compound & space group & system & functional & remark & result \\
\hline
Ga$_4$Al$_3$P$_7$ & I$\bar{4}$m2 & point defect Si$_{P}$ (site 3 of 4), 14.3% Si & r²SCAN & doubtful & computed widest gap near the Fermi level 0.291 eV \\
Hg$_4$SiGe$_3$S$_4$ & Cm & - & PBEsol & doubtful & lattice constant a 10.54 Å \\
LiAlSi2O6 & C222 & neutral Al interstitial, 40-atom cell & r2SCAN+D3(BJ)-ATM & - & net spin moment of the cell 1 μB; largest spin moment on one atom 0.057 μB \\
Ca$_2$Al$_3$(100) surface & Fdd2 & 10.1 Å film & PBEsol & - & density of states within about 0.2 eV of the Fermi level 0.758 states/eV per atom \\
CsMgBi & P4/nmm & - & PBEsol & - & elastic constant C13 10.03 GPa; elastic constant C33 23.32 GPa; elastic constant C44 7.09 GPa; Poisson's ratio (Hill average) 0.236; longitudinal speed of sound in a polycrystal 2.434 km/s; transverse speed of sound in a polycrystal 1.431 km/s \\
Ta$_2$WMoSe$_8$ & P3m1 & point defect I$_{Se}$ (site 1 of 8), 1 in 24 & r2SCAN+D3(BJ) & - & lattice constant a 3.381 Å; lattice constant c 26.09 Å; mean distance from the doped site to its 3 nearest neighbours 2.810 Å; change in volume per atom 1.052 % \\
AgAlSiTe4 & I-4 & - & r²SCAN & - & volume 31.1 Å³ per atom \\
Ag$_2$SnTe$_3$(110) surface & Cmc2$_1$ & 6.7 Å film & HSE06 & - & mean distance to the nearest neighbour 2.713 Å; distance between the film's outermost nuclei 4.990 Å; shortest distance between two atoms 2.668 Å \\
MgCd2SSe2 & Immm & - & PBEsol & - & lowest optical phonon at the zone centre (negative if imaginary) 63.13 cm⁻¹ \\
Hf$_2$Ta$_2$WC$_5$ & R$\bar{3}$m & point defect Cr$_{W}$, 1 in 4 & PBEsol & - & density of states within about 0.4 eV of the Fermi level 0.310 states/eV per atom; spin polarisation near the Fermi level 11.90 %; net spin moment of the cell 1.868 μB; largest spin moment on one atom 1.832 μB \\
W$_2$CrSe$_4$Te$_2$ & P3m1 & point defect Te$_{W}^{0}$ (site 2 of 2), 36-atom cell, from the pure elements & rVV10 & doubtful: the cell isn't fully relaxed & defect formation energy 4.49 eV \\
Co$_8$In & I4/mmm & - & MACE-MPA-0 (machine-learned potential) & - & volume 12.0 Å³ per atom \\
Ta$_2$Ru(101) surface & P4/mmm & 12.1 Å film & PBEsol & - & work function 4.33 eV \\
BaIrPdIn2 & Cmme & Zn substituting for In (5-fold site), 1 in 12 & r²SCAN & - & lattice constant a 6.653 Å; lattice constant b 6.607 Å; lattice constant c 10.80 Å; mean distance from the doped site to its 5 nearest neighbours 2.555 Å; change in volume per atom -1.554 % \\
La$_3$BiO$_3$ & C2/m & - & r²SCAN & - & mean distance from Bi to its 21 nearest neighbours 3.833 Å \\
KPbF$_2$Br(100) surface & Cmcm & 5.9 Å film & r²SCAN & - & electron affinity 2.36 eV \\